Calculated properties

compound, system, theory, remark, Bader charge of Rh (ground state) [e], "Bader charge of Rh (with the core hole, counting its charge) [e]"
clean Rh(111) surface, "surface Rh atom (bonded to 9 Rh, and to 2 C of the adsorbate; 0.2 Å above the adsorbate-free surface's top heavy atom; one of 2 alike) beside intact adsorbed MgCp2, 1.01 nm⁻² coverage", r2SCAN on r2SCAN+rVV10 geometries, "partly dissociated, with a bond stretched by over 18%; at best metastable, as a reacted form is lower", 0.05, -0.06